Calculated properties

* bimolecular gas-phase abstraction step SiH₃ + AlF₃ → SiH₃F + AlF₂: transition-state theory with Eckart tunneling on PW6B95-D3(BJ)//ωB97X-D3(BJ) log10 of the high-pressure-limit rate constant (cm³ molecule⁻¹ s⁻¹) at 100 °C -13.3, log10 of the high-pressure-limit rate constant (cm³ molecule⁻¹ s⁻¹) at 200 °C -13.2, log10 of the high-pressure-limit rate constant (cm³ molecule⁻¹ s⁻¹) at 300 °C -13.1, log10 of the high-pressure-limit rate constant (cm³ molecule⁻¹ s⁻¹) at 400 °C -13.0
* interstitial H near the interface of nitrided SiO2 on 4H-SiC(11-20), 5.5 Å from interface 1 in a-SiO₂, bonded to 1 O for q = +1 and to 1 Si for q = -1: hybrid DFT (HSE06) (remark: one site in one model) total spin magnetic moment (q = 0) 1 μB, IAO charge of the H atom, charge state 0 0.01 e, Hirshfeld spin moment of the H atom carrying the most spin, charge state 0 0.89 μB
* a-In-Zn-O (cation ratio In:Zn = 1:1), O atom (bonded to 3 In and 1 Zn at 2.10 to 2.28 Å) (the lower in coupling of 2 such), defect-free, melt-quenched sample 1: r2SCAN with semicore states (remark: such values missed their lab check; a learned potential made the glass; the sign means little, as η is near 1) C_Q(¹⁷O) -2.19 MHz
* SrTiO₃ (perovskite, 4 f.u. cell, 3 Ba in place of Sr), lowest arrangement found, (110) film at +2% biaxial strain, space group Pm: r2SCAN+rVV10 (remark: not checked against measurements; for one orientation of the dopants) effective number of nearest neighbors around Sr 11.5, max. Sr displacement from ideal site 0.18 Å, mean bond distance around Ti 1.942 Å, shortest nearest-neighbour bond length at Ti sites 1.845 Å, effective number of nearest neighbors around Ti 4.9, max. Ti displacement from ideal site 0.23 Å
* the reaction Si3H8* → SiH3SiH2* + SiH3* on Co/Si-terminated CoSi(100): harmonic transition-state theory on rev-vdW-DF2 (remark: this method missed its lab check on barriers; it probably has a faster way to split) 300 °C reverse rate constant per site at unit coverages, log10(k/s⁻¹) 6.9, log10 of the reaction probability per gas-surface collision at 300 °C 0.0
* polar orthorhombic (Pca21) Hf0.5Zr0.5O2 with La on 6.25% of the cation sites, Ge on 3.12% of the cation sites and compensating vacancies on 1.56% of the O sites, stress-free, one quasi-random Zr15Hf14La2GeO63 cell, uniform polarization reversal with the polar and spacer layers swapping roles: DFT (r2SCAN) (remark: the same calculation in r2SCAN+rVV10 missed its lab check; includes an atom's hop to another site; real films switch at far lower fields) E_c,int from the path's maximum slope, forward direction 19.4 MV/cm, intrinsic switching field from the maximum slope of the energy path, backward 10.8 MV/cm
* Sn substituting for Al at the Σ5 (310)[001] symmetric tilt grain boundary in θ-CuAl₂, substitutional at an Al site 1.5 Å from the GB plane, one solute per 0.91 nm²: DFT (r2SCAN) (remark: not checked against measurements) impurity segregation energy with respect to a substitutional lattice site in bulk CuAl₂ (negative if bound) 0.00 eV
* HfN (hafnium nitride) in Fm-3m, no. 225, cobalt diffusion by exchange with a vacancy, substitutional on the N site, paired with a N vacancy, chemical potentials limited by the elemental phases or spontaneous vacancy formation, competing compounds neglected: RPBE on r2SCAN geometries (remark: the same calculation in r2SCAN missed its lab check; diffusion in real samples may be far faster) activation energy of diffusion with equilibrium vacancies, Hf-rich 2.70 eV, activation energy of diffusion with equilibrium vacancies, N-rich 3.47 eV
* gas-phase reaction Ti(OMe)4 → TiH(OMe)3 + HCHO: transition-state theory on PBE0-D3(BJ) (remark: not checked against measurements; the saddle lies below the separated products) log10 of the first-order rate coefficient at the high-pressure limit, in s⁻¹, at 200 °C -13.0, log10 of the first-order rate coefficient at the high-pressure limit, in s⁻¹, at 300 °C -8.3, log10 of the first-order rate coefficient at the high-pressure limit, in s⁻¹, at 400 °C -5.0
* GaN(10-10) surface without adsorbates, reaction Ge (adatom) + Ga (top layer) → Ge (top layer) + Ga (adatom) (an adatom's exchange into the top layer), 1.32 nm² surface cell: r2SCAN+rVV10 (remark: not checked against measurements) Δ_rE -0.48 eV
* anatase TiO₂ (100) (bulk I41/amd, free-standing slab, 8 cation layers), 2×1 lateral supercell (A = 72 Å²), top and bottom surfaces each carrying 4 H₂O: r2SCAN+rVV10 (remark: not checked against measurements; sensitive to the arrangement of H) magnitude of the vacuum-level step across the film 0.01 eV, ΔIP vs. bare film (bulk VBM reference, mean of both surfaces) -0.72 eV
* alpha-cobalt, Bᵢ center, most stable configuration on the diffusion path: RPBE (remark: this method missed its lab check) lowest eigenvalue of the elastic dipole tensor (positive for lattice expansion) 9.9 eV, second-largest principal component of the elastic dipole tensor (positive if the defect expands the lattice) 9.9 eV, maximum eigenvalue of the elastic dipole tensor P_ij (positive = expansive) 10.5 eV
* hydrolysis of Si(NH₂)₂(OH)-OSiH₃ (a SiON cluster model) at the Si-O bond by liquid water, 3 additional explicit water molecules, pure water, associative mechanism: LC-ωPBE-D3(BJ)/SMD//B3LYP-D4 (remark: this method missed its lab check) free energy of adduct intermediate IM3 with respect to the isolated reactants at 25 °C -28.7 kJ/mol, ΔG_TS4 relative to the sum of the isolated reactants (Si-O scission, T = 25 °C) 30.4 kJ/mol, Gibbs free energy of the product complex relative to the separated reactants at 25 °C -21.1 kJ/mol
* Co(CO)₄⁺ + Co(CO)₄ + 2e⁻ channel in electron ionization of gaseous Co₂(CO)₈: B2GP-PLYP-D3(BJ)//ωB97X-D3(BJ) (remark: not checked against measurements; the double hybrid and the other functionals disagree; spin-contaminated; a ground state's spin is unsure) thermodynamic energy threshold E_thr at 0 K 11.78 eV
* glassy InGaZnO₄, Ga atom (bonded to 4 O at 1.81 to 1.91 Å), defect-free, melt-quenched sample 8: LAK on r2SCAN geometries (remark: such values missed their lab check; a learned potential made the glass) C_Q (e²qQ/h) of ⁷¹Ga -19.4 MHz
* formation of [AsO₃(HO₂)]²⁻(aq) and H⁺(aq) from [AsO₂(HO₂)(OH)]⁻(aq), ligand, in any protonation state: peroxide: ωB97M-V/SMD//B3LYP-D4 with 12 explicit outer waters plus a DLPNO-CCSD(T) correction found without them (remark: the same calculation in ωB97M-V/SMD missed its lab check; the method's mean absolute error on like measurements is 1.9 log units) pKa (25 °C) 7.8
* rock-salt magnesium oxide, B_O center: r2SCAN with HSE06 band edges (remark: an unsure finite-size correction; such peaks were too low in GaN) emission maximum assuming radiative electron capture by a center of charge +4 3.45 eV
* P_Al at the Σ3 (112)[1-10] STGB in CsCl-type IrAl, areal solute density 1/0.88 nm⁻²: DFT (PBEsol) (remark: not checked against measurements) lowest segregation energy, referenced to a substitutional site in bulk IrAl (negative values favour segregation) -0.94 eV
* gas-phase ZrCl₄ + Al(CH₃)₃ ligand-exchange product complex before dissociation into Zr(CH₃)Cl₃ and Al(CH₃)₂Cl, total electron spin 0: PW6B95-D3(BJ)//ωB97X-D3(BJ) (remark: not checked against measurements) enthalpy at 298 K with respect to the infinitely separated reactants -78.2 kJ/mol
* 180° domain wall on (10-10) in R3c LiTaO₃, X-wall, +3% biaxial strain in the basal plane: DFT (PBEsol) (remark: not checked against measurements) domain wall energy per unit area 63.2 mJ/m², ΔE‡ for a one-step displacement of the whole domain wall, per wall area 6.9 mJ/m², ΔP between the adjacent domains 107.3 μC/cm2
* Rh in Fm-3m, free-standing 0.76 nm thick (100) film, 4 atomic layers, with 6.9 F atoms/nm² adsorbed in an ordered layer on the top face: PBEsol on rescaled r2SCAN geometries (remark: functionals differ widely on its moments) density of states at the Fermi energy per conductor atom 1.68 states/(eV atom)
* gaseous RuF2Cl, name: chlorodifluororuthenium: binary-encounter-Bethe (BEB) theory on Hartree-Fock orbitals with an ωB97M-V threshold (remark: not checked against measurements; Hartree-Fock's electronic state may differ from DFT's) total cross section for ionization by electron impact at 100 eV 8.77 Å², total cross section for ionization by electron impact at 200 eV 7.60 Å², total cross section for ionization by electron impact at 500 eV 4.82 Å², total cross section for ionization by electron impact at 1000 eV 3.02 Å²
* a free-standing (110) film of 8 cation layers cut from polar orthorhombic (Pca21) Hf0.5Zr0.5O2, polar axis c, Hf and Zr in alternate planes, 2×1 cell, bare: r2SCAN+rVV10 (remark: this method missed its lab check) expansion (+) or contraction (−) of the 1–2 cation layer spacing relative to bulk (numbering starts at the outermost layer, both faces averaged) -17.8 %, expansion (+) or contraction (−) of the 2–3 cation layer spacing relative to bulk (numbering starts at the outermost layer, both faces averaged) 8.1 %, expansion (+) or contraction (−) of the 3–4 cation layer spacing relative to bulk (numbering starts at the outermost layer, both faces averaged) -5.9 %, expansion (+) or contraction (−) of the 4–5 cation layer spacing relative to bulk (numbering starts at the outermost layer, both faces averaged) 3.5 %
* V_Si near the fully strained Si₀.₇₅Ge₀.₂₅/Si(001) heterointerface, 2.0 Å into the Si from interface 1, at a site bonded to 4 Si, Fermi level at the VBM of Si0.75Ge0.25, against Si: hybrid DFT (HSE06) (remark: one site in one model; not checked against measurements) ΔE_f, charge state -2 5.17 eV